DFT results

* FeCoIr4 (Cmc21): r2SCAN meta-GGA electronic DOS at the Fermi energy 0.85 per eV per atom
* Au2Si (Pna2_1, No. 33): r2SCAN meta-GGA electronic DOS at the Fermi energy 0.25 per eV per atom
* Mg4Au2Ga5 (P2/m): r2SCAN meta-GGA electronic DOS at the Fermi energy 0.30 per eV per atom
* CrHfGe (I4/mmm, No. 139): r2SCAN meta-GGA electronic DOS at the Fermi energy 0.39 per eV per atom
* Pd6CuZn3 (P21/m): r2SCAN meta-GGA electronic DOS at the Fermi energy 0.20 per eV per atom
* NpSrAs2 (R-3m, No. 166): r2SCAN+rVV10 electronic DOS at the Fermi energy 0.32 per eV per atom
* Al9Zn3S16 (R3m, No. 160): r2SCAN meta-GGA electronic DOS at the Fermi energy 0.11 per eV per atom
* Ni4Mn3Zr2 (C2/m, No. 12): r2SCAN meta-GGA electronic DOS at the Fermi energy 0.70 per eV per atom
* PdAg7F12 (R-3, No. 148): r2SCAN meta-GGA electronic DOS at the Fermi energy 0.24 per eV per atom
* SnPu2KCl8 (P2/m, No. 10): r2SCAN+U electronic DOS at the Fermi energy 0.43 per eV per atom
* Ca2Au7Ga2 (C2/m): r2SCAN meta-GGA electronic DOS at the Fermi energy 0.34 per eV per atom
* AlCo5Sc12 (Immm, No. 71): r2SCAN meta-GGA electronic DOS at the Fermi energy 0.74 per eV per atom
* AuCaBaSi3 (Fmmm, No. 69): r2SCAN meta-GGA electronic DOS at the Fermi energy 0.18 per eV per atom
* Sn2AuAgTe4 (P2/m, No. 10): r2SCAN+rVV10 electronic DOS at the Fermi energy 0.32 per eV per atom
* Sn5La8Sb (I-4, No. 82): r2SCAN meta-GGA electronic DOS at the Fermi energy 0.87 per eV per atom
* Pd4Pt5Cu (P4/mmm): r2SCAN meta-GGA electronic DOS at the Fermi energy 1.46 per eV per atom